Calculated properties

We ran r²SCAN on the (22-43) face of Cd₂Li (space group #180) and found that its surface energy is 0.62 J/m².
When the (11-22) face of AgCsSe (space group #194) is calculated with r2SCAN+rVV10, the surface energy is 0.40 J/m².
We ran r2SCAN+rVV10 on the (211) surface of InPb2Bi (space group P4/mmm) (remark: perhaps lowered by a distortion) and found that its surface energy is 0.46 J/m².
When the (100) face of BaIrP (space group #198) is calculated with r2SCAN+rVV10, the surface energy is 1.25 J/m².
When the (031) face of InPSi₂ (space group #25) is calculated with r2SCAN+rVV10 (remark: may be polar), the surface energy is 1.25 J/m².
We ran r²SCAN on the (0001) face of Li₃N₄Nb₂ (space group #166) and found that its surface energy is 0.32 J/m².
We ran r2SCAN+rVV10 on the (210) face of As₂SiZn (space group #115) and found that its surface energy is 0.91 J/m².
When the (10-10) surface of NaCu5S3 (space group P6322) is calculated with r2SCAN+rVV10, the surface energy is 0.56 J/m².
We ran r²SCAN on the (011) face of BaBr₃Cl₁₁W₆ (space group #1) and found that its surface energy is 0.12 J/m².
When the (111) face of MoZr₅ (space group #12) is calculated with r²SCAN, the surface energy is 1.75 J/m².
We ran r²SCAN on the (102) face of BrClPb (space group #62) and found that its surface energy is 0.21 J/m².
When the (10-14) face of CaN₂Zr (space group #166) is calculated with r²SCAN, the surface energy is 1.06 J/m².